{"formula": "C at the coincidence interface of Rh(111) with TiN(001)", "case": "most stable interstitial site, one solute atom per 1.00 nm², matched at 16:11 surface cells, rotated by 4.3°, TiN strained by 2.4% and -0.8%", "xc": "r2SCAN", "remark": "not checked against measurements; an idealized interface, with no sites tried inside the TiN", "solute binding energy relative to an interstitial site in bulk Rh, negative if bound [eV]": -0.66}